DFT results

Calculations on a Zn atom (neighbours O at 1.96, 2.01 and 2.10 Å; nearest metal Ga at 2.71 Å; 1.61 Å from the defect) at an O vacancy (charge +1; the missing O was bonded to 1 In, 1 Ga and 2 Zn; nearest metals Zn at 1.6 Å, Ga at 1.9 Å, Zn at 2.3 Å, In at 3.0 Å and Ga at 3.2 Å) in amorphous InGaZnO4 (a-InGaZnO4) with DFT (r2SCAN) (remark: not checked against measurements; a learned potential made the glass; the structure isn't a minimum in HSE06; the isotropic part lacks core polarization; this form is never the stable one in HSE06) yield an isotropic HFCC of ⁶⁷Zn of 262 MHz, a principal value of A(⁶⁷Zn) with the smallest magnitude of 252 MHz, a ⁶⁷Zn HFC tensor principal value of intermediate magnitude of 255 MHz and a largest-magnitude principal value of the ⁶⁷Zn hyperfine tensor of 279 MHz.